Simulation summary

With rVV10, we obtain for monoclinic Al2B5N7 (space group Cm) a lattice constant a of 4.455 Å, a lattice constant b of 18.47 Å and a lattice constant c of 3.200 Å.
With HSE06 hybrid DFT, we obtain for Ge substituting for Sn in TlSn2Br5 (space group Fmmm) (1 in 8) (remark: doubtful: it includes the strain energy of another functional's geometry) a substitution energy of 0.67 eV.